Calculated properties

- (0001)-oriented wurtzite-phase ZnO, surface-hydroxylated to 5.6 bridging OH groups/nm², surface Zn atom (bonded to 4 O; 1.3 Å below the adsorbate-free surface's top heavy atom; one of 2 alike) beside intact adsorbed AlCl3, adsorbed at an areal density of 0.92/nm²: r2SCAN on r2SCAN+rVV10 geometries (remark: the slab has an unscreened polarization field; partly dissociated, with a bond stretched by over 18%; at best metastable, as a reacted form is lower; a bond of the surface opens) Bader charge of Zn (ground state) 1.30 e, Bader charge of Zn (with the core hole, counting its charge) 1.86 e
- Ti2AlC (P63/mmc), Zn on Al's site: r2SCAN meta-GGA Bader charge of Zn -0.99 e, magnetic moment of Zn 0 μB, relaxation volume -0.1 Å³, shortest Zn-Ti distance 2.88 Å, shortest Zn-Al distance 3.03 Å